Simulation summary

GdCoSi3 [I4mm], (100) surface, 6.0 Å film; GGA-PBEsol; mean distance to the nearest neighbour: 2.364 Å; distance between the film's outermost nuclei: 4.204 Å; shortest distance between two atoms: 2.175 Å
manganese nitride (Mn₃N), slab cut parallel to the (11-20) plane, ca. 8 Å thick, outermost manganese exchanged for nickel; GGA-PBEsol (remark: doubtful); mean distance to the nearest neighbour: 2.001 Å; height between the outermost atoms: 6.500 Å; distance from a replaced site to the nearest atom of the rest of the film: 1.848 Å
Y5AuTe4, (001) film, about 9 Å thick (on the ordered crystal's own axes), with In for the outermost Y; GGA-PBEsol; mean distance to the nearest neighbour: 2.903 Å; height between the outermost atoms: 6.285 Å; distance from a replaced site to the nearest atom of the rest of the film: 2.637 Å
scandium(III) telluride (Sc₂Te₃) [Fddd], (100) surface plane, 6.1 Å thick film; HSE; mean distance to the nearest neighbour: 2.783 Å; distance between the film's outermost nuclei: 5.255 Å; shortest distance between two atoms: 2.688 Å
Hf₂IrAl₃ intermetallic [P6₃/mmc], (10-10) surface plane, 9.0 Å thick film; r²SCAN; mean distance to the nearest neighbour: 2.704 Å; distance between the film's outermost nuclei: 7.786 Å; shortest distance between two atoms: 2.534 Å
VFeGa intermetallic, slab cut parallel to the (110) plane, ca. 10 Å thick, outermost gallium exchanged for indium; GGA-PBEsol; mean distance to the nearest neighbour: 2.356 Å; height between the outermost atoms: 9.334 Å; distance from a replaced site to the nearest atom of the rest of the film: 2.686 Å
yttrium gold germanide (Y₃Au₂Ge₄) [C2/m], (110) surface plane, 8.0 Å thick film; r²SCAN; mean distance to the nearest neighbour: 2.625 Å; distance between the film's outermost nuclei: 6.495 Å; shortest distance between two atoms: 2.470 Å
(100)-oriented Sr₄Sb₂N surface [I4/mmm], 5.0 Å thick film; r²SCAN; mean distance to the nearest neighbour: 2.789 Å; distance between the film's outermost nuclei: 3.266 Å; shortest distance between two atoms: 2.504 Å
tungsten molybdenum rhenium sulfide (WMo₃ReS₁₀) [Cm], isolated sheet, 1L; r2SCAN+D3(BJ); mean distance to the nearest neighbour: 2.392 Å; height between the outermost atoms: 3.095 Å; lattice constant a: 3.216 Å; lattice constant b: 27.51 Å
(100)-oriented MgGa₂GeO₆ surface [C2/c], 8.3 Å thick film; HSE; mean distance to the nearest neighbour: 1.801 Å; distance between the film's outermost nuclei: 7.573 Å; shortest distance between two atoms: 1.731 Å
(010)-oriented Sr₂SnO₂S₂ surface [C2/m], 7.6 Å thick film; HSE; mean distance to the nearest neighbour: 2.223 Å; distance between the film's outermost nuclei: 6.085 Å; shortest distance between two atoms: 1.938 Å
V₃Ru₂ intermetallic [P4/mmm], (110) surface plane, 4.2 Å thick film; r²SCAN; mean distance to the nearest neighbour: 2.443 Å; distance between the film's outermost nuclei: 2.087 Å; shortest distance between two atoms: 2.432 Å